With r2SCAN, we obtain for the calcite-type AlBO₃ (01-18) surface (O termination above AlBO) an E_SS − E_V (filled surface states) of 0.97 eV, a lowest empty surface level below the bottom of the conduction band of 0.85 eV and a half the trace of the surface stress tensor (tensile positive) of 0.9 N/m.
With r2SCAN, we obtain for the Ba₂UO₂(PO₄)₂ (001) surface in C2/m, monoclinic (O termination above O and Ba) an E_SS − E_V (filled surface states) of 0.14 eV and a half the trace of the surface stress tensor (tensile positive) of 0.8 N/m.
With r2SCAN, we obtain for the (100) surface of Ca2Nb2O7 in P21 (ending in half a plane of O over Nb) an E_SS − E_V (filled surface states) of 0.38 eV and a half the trace of the surface stress tensor (tensile positive) of 0.8 N/m.
Calculations on the In₂TeS₄ (100) surface in I4/m, tetragonal (2 S termination above In₂Te) with r2SCAN+rVV10 yield an E_SS − E_V (filled surface states) of 0.13 eV and a half the trace of the surface stress tensor (tensile positive) of 0.0 N/m.
Calculations on the Sr₃Hf₂O₇ (001) surface in Ccce, orthorhombic (2 O termination above Sr₃Hf₂O₃) with r2SCAN yield an E_SS − E_V (filled surface states) of 0.25 eV, a lowest empty surface level below the bottom of the conduction band of 0.43 eV and a half the trace of the surface stress tensor (tensile positive) of 0.6 N/m.
Calculations on the Sm(SeO₃)Cl (101) surface in Pnma, orthorhombic (O termination above Se) with r2SCAN (remark: 4f levels left out) yield an E_SS − E_V (filled surface states) of 0.75 eV and a half the trace of the surface stress tensor (tensile positive) of 0.6 N/m.
Calculations on the MgGe(PO₄)₂ (10-1) surface in C2/m, monoclinic (O termination above 3 O) with r2SCAN yield an E_SS − E_V (filled surface states) of 0.65 eV, a lowest empty surface level below the bottom of the conduction band of 0.41 eV and a half the trace of the surface stress tensor (tensile positive) of 1.4 N/m.
With r2SCAN+U, we obtain for the Li₂Mn(SO₄)₂ (100) surface in P2₁/c, monoclinic (O (out of SO) termination above S (out of SO) and O) an E_SS − E_V (filled surface states) of 0.70 eV and a half the trace of the surface stress tensor (tensile positive) of -0.4 N/m.
With r2SCAN+rVV10, we obtain for the ordered Mg₀.₇₅Cd₀.₂₅Te (100) surface in P-43m, cubic (a half layer of Mg termination above 2 Te) an E_SS − E_V (filled surface states) of 0.78 eV and a half the trace of the surface stress tensor (tensile positive) of -0.4 N/m.
With r2SCAN+rVV10, we obtain for the (001) surface of Ba2TiS4 in P21/m (ending in Ba over S) an E_SS − E_V (filled surface states) of 0.14 eV and a half the trace of the surface stress tensor (tensile positive) of 0.3 N/m.
Calculations on the CuCdF₄ (100) surface in I4/mcm, tetragonal (2 F termination above CuCd) with r2SCAN yield an E_SS − E_V (filled surface states) of 0.12 eV and a half the trace of the surface stress tensor (tensile positive) of 0.5 N/m.
With r2SCAN, we obtain for the GaP₂O₆F (021) surface in C2/c, monoclinic (O termination above PO₂F) an E_SS − E_V (filled surface states) of 2.07 eV and a half the trace of the surface stress tensor (tensile positive) of 1.0 N/m.
With r2SCAN, we obtain for the BaZrGeO₅ (130) surface in C2/c, monoclinic (2 O termination above O) an E_SS − E_V (filled surface states) of 1.03 eV and a half the trace of the surface stress tensor (tensile positive) of 1.2 N/m.
With r2SCAN, we obtain for the La₂SiO₅ (010) surface in P2₁/c, monoclinic (O termination above La) an E_SS − E_V (filled surface states) of 0.22 eV, a lowest empty surface level below the bottom of the conduction band of 0.32 eV and a half the trace of the surface stress tensor (tensile positive) of -0.7 N/m.
Calculations on the Sr₃MgPtO₆ (11-20) surface in R-3c, rhombohedral (2 Sr termination above 2 O) with r2SCAN yield an E_SS − E_V (filled surface states) of 0.10 eV, a lowest empty surface level below the bottom of the conduction band of 0.65 eV and a half the trace of the surface stress tensor (tensile positive) of 1.4 N/m.
With r2SCAN, we obtain for the (100) surface of LuRu3O9 in P21/m (ending in 2 O (out of 3 O) over 2 Ru, O, O (out of 3 O) and 2 O) an E_SS − E_V (filled surface states) of 0.26 eV and a half the trace of the surface stress tensor (tensile positive) of -0.5 N/m.
Calculations on the SrSi₇N₁₀ (010) surface in Pc, monoclinic (N termination above Sr, 2 Si and 2 N) with r2SCAN yield an E_SS − E_V (filled surface states) of 0.71 eV, a lowest empty surface level below the bottom of the conduction band of 1.31 eV and a half the trace of the surface stress tensor (tensile positive) of -0.1 N/m.
Calculations on the HfVO₄ (010) surface in C2/m, monoclinic (HfVO₄ termination above HfVO₄) with r2SCAN+U yield an E_SS − E_V (filled surface states) of 0.29 eV and a half the trace of the surface stress tensor (tensile positive) of 2.0 N/m.
Calculations on the alpha-YSF (101) surface (S termination above F) with r2SCAN yield an E_SS − E_V (filled surface states) of 0.33 eV and a half the trace of the surface stress tensor (tensile positive) of 2.5 N/m.
With r2SCAN+U, we obtain for the (110) surface of LaNiB3O7 in Cmme (ending in half a plane of BO over O) an E_SS − E_V (filled surface states) of 0.60 eV and a half the trace of the surface stress tensor (tensile positive) of 0.5 N/m.
Calculations on the CaIr₂O₆ (10-11) surface in P-31m, trigonal (O termination above O and Ir) with r2SCAN yield an E_SS − E_V (filled surface states) of 0.19 eV and a half the trace of the surface stress tensor (tensile positive) of 0.5 N/m.
With r2SCAN, we obtain for the (001) surface of Y3BiO7 in P-1 (ending in half a plane of Bi over O) an E_SS − E_V (filled surface states) of 0.36 eV and a half the trace of the surface stress tensor (tensile positive) of -0.8 N/m.
Calculations on the MnPdTeO₆ (10-12) surface in P-31c, trigonal (2 O termination above 2 O and PdTe) with r2SCAN+U yield an E_SS − E_V (filled surface states) of 0.44 eV, a lowest empty surface level below the bottom of the conduction band of 0.32 eV and a half the trace of the surface stress tensor (tensile positive) of 1.9 N/m.
With r2SCAN+rVV10, we obtain for the C₆H₈CdN₁₀O₄ (110) surface in C2/c, monoclinic (H termination above N) an E_SS − E_V (filled surface states) of 0.35 eV, a lowest empty surface level below the bottom of the conduction band of 0.17 eV and a half the trace of the surface stress tensor (tensile positive) of 0.2 N/m.
Calculations on the RbLi₆(BO₃)₂F (031) surface in Pnma, orthorhombic (0.5 F (out of Li₂B₂O₂F) termination above a half layer of Rb, 0.5 Li (out of 2 Li), 1.5 Li (out of 2 Li), a half layer of Rb, O, LiO, O, Li₂B₂O₂F₀.₅ (out of Li₂B₂O₂F) and LiO) with r2SCAN yield an E_SS − E_V (filled surface states) of 0.74 eV, a lowest empty surface level below the bottom of the conduction band of 0.85 eV and a half the trace of the surface stress tensor (tensile positive) of 0.0 N/m.
Calculations on the BaGeF₆ (10-10) surface in R-3m, rhombohedral (F (out of 3 F) termination above 2 F (out of 3 F) and BaGe) with r2SCAN yield an E_SS − E_V (filled surface states) of 0.44 eV and a half the trace of the surface stress tensor (tensile positive) of 0.7 N/m.
With r2SCAN+rVV10, we obtain for the Bi₃GaS₆ (130) surface in Cmc2₁, orthorhombic (S termination above BiS) an E_SS − E_V (filled surface states) of 0.14 eV and a half the trace of the surface stress tensor (tensile positive) of 0.2 N/m.
Calculations on the Ba₅Fe₄S₁₁ (100) surface in Pmn2₁, orthorhombic (S termination above Ba and BaS) with r2SCAN+rVV10 yield an E_SS − E_V (filled surface states) of 0.12 eV and a half the trace of the surface stress tensor (tensile positive) of 0.2 N/m.
With r2SCAN+U, we obtain for the SrLaMnTaO₆ (010) surface in Pc, monoclinic (O termination above O) an E_SS − E_V (filled surface states) of 0.22 eV, a lowest empty surface level below the bottom of the conduction band of 0.66 eV and a half the trace of the surface stress tensor (tensile positive) of 0.6 N/m.
With r2SCAN, we obtain for the α-ZnP₂O₆ (100) surface in C2/c, monoclinic (a half layer of Zn termination above O) an E_SS − E_V (filled surface states) of 0.27 eV, a lowest empty surface level below the bottom of the conduction band of 0.90 eV and a half the trace of the surface stress tensor (tensile positive) of -0.6 N/m.
Calculations on the CsSbClF₃ (100) surface in I-42m, tetragonal (2 F termination above Sb₂Cl, a half layer of F, a half layer of F and Cs₄Cl₂) with r2SCAN yield an E_SS − E_V (filled surface states) of 0.20 eV and a half the trace of the surface stress tensor (tensile positive) of 0.0 N/m.
With r2SCAN, we obtain for the CdBeS₂ (010) surface in Pmc2₁, orthorhombic (S termination above Be) an E_SS − E_V (filled surface states) of 0.46 eV and a half the trace of the surface stress tensor (tensile positive) of 0.0 N/m.